Simulation summary

compound, space group, case, functional, remark, result
cubic CuRh2O4, -, "S replacing O, on 1 of 16 sublattice sites", DFT (PBEsol), -, net spin moment of the cell 0.000 μB; largest spin moment on one atom 0.000 μB
fergusonite LaNbO4, C2/c, "Ru substituting for Nb, 1 in 4", DFT-LDA, -, net spin moment of the cell 1 μB; largest spin moment on one atom 0.592 μB
FeCo11, C2, "C replacing Co (site 4 of 4), on 1 of 33 sublattice sites", DFT (PBEsol), doubtful, net spin moment of the cell 55.66 μB
YCo3, C2/m, "neutral N interstitial, 36-atom cell", HSE06 hybrid DFT, -, net spin moment of the cell 38.83 μB; largest spin moment on one atom 1.972 μB